First-principles data

crystal, lab value, theory, hole barrier from MoS₂ into HfO₂ [eV], electron barrier from HfO₂ into MoS₂ [eV]
hexagonal MoS₂ (0001)/cubic HfO₂ (111) junction, "the interface of HfO2 with MoS2: conduction band offset 1.52 eV (HfO2's edge is the higher, monolayer MoS2)", r2SCAN+rVV10 with HSE06 band edges, 2.23, -1.76